{"formula": "orthorhombic Ag1 Cu1 O4 Rh1", "sg": "Imma, #74", "xc": "DFT (r2SCAN)", "net spin moment [μB per atom]": 0.14}
{"formula": "orthorhombic Au5 Ba12 Mg1", "sg": "Immm, #71", "xc": "DFT (r2SCAN)", "net spin moment [μB per atom]": 0.06}
{"formula": "trigonal Cd1 F6 Mn1 Pb1", "sg": "P3̄1c, #163", "xc": "r²SCAN+U", "net spin moment [μB per atom]": 0.56}
{"formula": "Sr8In3", "sg": "P-1", "xc": "DFT (r2SCAN)", "net spin moment [μB per atom]": 0.00}
{"formula": "tetragonal F8 K2 Na1 Pu1", "sg": "I4/mmm, #139", "xc": "DFT (r2SCAN)", "net spin moment [μB per atom]": 0.25}
{"formula": "triclinic Gd2 Ge2 O7", "sg": "P1, #1", "xc": "DFT (r2SCAN)", "net spin moment [μB per atom]": 0.00}
{"formula": "monoclinic B2 Ca1 Eu2 O6", "sg": "C2/m, #12", "xc": "DFT (r2SCAN)", "net spin moment [μB per atom]": 1.27}
{"formula": "monoclinic Co1 Ni3 Zn1", "sg": "P2₁/m, #11", "xc": "DFT (r2SCAN)", "net spin moment [μB per atom]": 0.65}